AlZn4 in Cmmm, no. 65 was studied in GAM (remark: doubtful: it relaxed to a cell whose proportions differ from the given one's by over 8%), where its density of states within about 0.2 eV of the Fermi level equals 0.265 states/eV per atom.
Within r2SCAN, Mg2Pt3Zn3 in Amm2 is found to have a density of states within about 0.2 eV of the Fermi level of 0.227 states/eV per atom.
Ga2CuAuO4 in P-6m2, no. 187 was studied in mBEEF (remark: doubtful: the cell isn't fully relaxed), where its electron effective mass equals 0.43 electron masses.
MoZnSrBaO6 in F-43m, no. 216 was studied in HSE06, where its formation energy equals -2.37 eV per atom.